| formula | symmetry | system | theory | remark | result |
|---|---|---|---|---|---|
| Ti4AlSi3 | I4/mmm, No. 139 | As substituting for Si (next to 4 Si and 8 Ti), 16.7% As substitution | rSCAN | - | density of states N(E) averaged over approximately EF ± 0.4 eV 0.575 states/eV per atom |
| KNaH2S2 | Pm, No. 6 | neutral H monovacancy (site 2 of 2), 36-atom simulation cell, with respect to the elemental phases | PET-OMat-S (machine-learned potential) | - | ΔEf 1.18 eV |
| TiSi2 | - | (001) film, about 7 Å thick, with Sn for the outermost Si | PBE | - | density of states N(E) averaged over approximately EF ± 0.2 eV 0.655 states/eV per atom |
| Co2CuAl | C2/c, No. 15 | (001) surface, 8.3 Å thick film | optB86b-vdW | - | magnetic moment 0.56 μ_B/atom |
| Sc2AlN3 | P-3m1, No. 164 | (10-10) surface, 5.4 Å thick film | PBE | - | nearest-neighbor distance averaged over all atoms 1.941 angstrom; slab thickness between the outermost nuclei 4.743 angstrom; shortest interatomic distance 1.818 angstrom |
| 2H-WTe2 | P63/mmc | - | vdW-DF2 | - | directionally averaged hole effective mass (harmonic mean) 1.186 m_0 |
| copper(II) oxide | P4_2/mmc, No. 131 | (101) surface, 7.6 Å thick film | PBE+D3(BJ) | doubtful: it includes the strain energy of another functional's geometry | surface energy γ 1.28 J/m² |
| Ga2AlP2As | Imm2 | (010) surface, 7.8 Å film | PBE | - | VBM depth below vacuum 5.40 eV |